crystal  space group  case  observed  functional  result
orthorhombic PdAgAu intermetallic  Cmmm, No. 65  (511) slab  -  DFT (r2SCAN)  surface energy γ 1.26 J/m²
rhombohedral ordered Hf0.5Zr0.5C  R-3m, No. 166  -  -  DFT (r2SCAN)  net magnetic moment μ 0.00 μ_B/atom
trigonal SiC  P-3m1, No. 164  -  SiC (3C, F-43m): smallest direct gap = 6.0 eV (298 K)  DFT (r2SCAN)  theoretical smallest direct band-gap energy Eg,dir 3.08 eV
tetragonal ordered Ti2NbGa0.5Al0.5H  I4/mmm, No. 139  (101) slab  -  DFT (PBEsol)  surface energy γ 2.06 J/m²